Calculated properties

Compound, Symmetry, System, Functional, Remark, Result
(001)-oriented SnRbCl2I surface, "P21/m, No. 11", 8.2 Å film, HSE12, doubtful: the cell's symmetry or starting geometry may have kept it from a lower structure, computed bandgap 3.1 eV
InRh2Ta2, -, "(001) film, about 8 Å thick (on the ordered crystal's own axes), with Nb for the outermost Ta", DFT (LDA), -, work function 3.8 eV
MgYNiCu, F-43m, "(110) surface, 4.6 Å film", DFT (r2SCAN), -, surface energy γ 1.0 J m-2
ordered Sc3AsTe1.5Se0.5, "C2/m, No. 12", "Se_As^{0} center, 36-atom cell", DFT (r2SCAN), -, average displacement of first-nearest-neighbor atoms away from the defect site 0.049 angstrom; maximum change in position of a host atom 0.067 angstrom
ordered LaNiGe0.5Si0.5, "P-6m2, No. 187", -, hybrid DFT (HSE06), -, computed bandgap 0.0 eV
CuAg3, "P4/nmm, No. 129", -, OFR2, -, average DOS within approximately ±0.4 eV of the Fermi level 0.289 states/eV per atom
(001)-oriented Ru5Sc6Ge surface, "Immm, No. 71", 6.7 Å film, DFT-PBEsol, -, surface energy γ 2.3 J m-2
Ag2Au8Cr, "P-1, No. 2", -, rMS-RPBEl, not the ground state, average DOS within approximately ±0.4 eV of the Fermi level 0.352 states/eV per atom; spin polarisation of the electronic states near the Fermi level 17.07 %; highest spin moment of any atom 3.810 Bohr magnetons
La8AsSe4S3, "R-3m, No. 166", -, hybrid DFT (HSE06), -, average DOS within approximately ±0.4 eV of the Fermi level 0.398 states/eV per atom
Ni6PdFe3, "P21/m, No. 11", -, DFT-PBEsol, -, average DOS within approximately ±0.4 eV of the Fermi level 0.940 states/eV per atom; spin polarisation of the electronic states near the Fermi level -53.24 %; GH 83.77 GPa; Hill Young's modulus EH 222.3 GPa; highest spin moment of any atom 2.745 Bohr magnetons; Voigt-Reuss-Hill Poisson ratio ν_VRH 0.327
(100)-oriented Ni3Pt surface, "I4/mmm, No. 139", 3.6 Å film, r2SCAN+rVV10, -, work function 5.2 eV
Mo4Ti2Si5, "C2/c, No. 15", "V_Mo^{0} center (8-fold site), 44-atom cell", DFT-PBEsol, doubtful: it relaxed to a cell whose proportions differ from the given one's by over 8%, average DOS within approximately ±0.4 eV of the Fermi level 0.608 states/eV per atom
Al3MoNb12, "Pmmm, No. 47", "V_Nb^{0} center (site 1 of 5), 32-atom cell, from the pure elements", PET-OMAD-S (machine-learned potential), -, defect formation energy 2.8 eV
InKCs2Br4, "P2/m, No. 10", "K_i^{0} center, 32-atom cell, from the pure elements", DFT (r2SCAN), doubtful: it includes the strain energy of another functional's geometry, defect formation energy 0.6 eV
NiCoLaAs2, "Cmme, No. 67", "Ga_As center (4-fold site), 1 in 12", DFT (r2SCAN), -, average DOS within approximately ±0.4 eV of the Fermi level 0.649 states/eV per atom
(010)-oriented ZrFe2SrO6 surface, "Pmn21, No. 31", 11.0 Å film, hybrid DFT (HSE06), "not the ground state; doubtful: the cells may be in different spin or electronic states, so their differences needn't come from the stated change", electron affinity 2.9 eV